Computed values

1. amorphous SiO2 (4.1 F nm⁻²), etch step (*O)SiF3 + Cl(g) → *O• + SiClF3(g) (Cl• breaking the last Si-O back bond, from the Si side; once the site has reacted with 2 HF), at a site where one Si atom starts bonded to F at 1.56, F at 1.57, F at 1.57, O at 1.60 Å, 1.45 nm² cell: transition-state theory on HSE06-D3(BJ)//r2SCAN+rVV10 (remark: this method missed its lab check on barriers; one patch of a glass that a learned potential made; one site of one small amorphous model; semilocal DFT tends to lower or remove radicals' barriers; the products lie above the transition state; the surface is metastable, as it has a lower form; without the halogen atom's spin-orbit coupling) log10 of the gas-surface reaction rate per open site in s⁻¹ at 1 Torr and 25 °C, gas phase as the initial state -18.5, log10 of the gas-surface reaction rate per open site in s⁻¹ at 1 Torr and 250 °C, gas phase as the initial state -8.9, log10 of the gas-surface reaction rate per open site in s⁻¹ at 1 Torr and 600 °C, gas phase as the initial state -3.7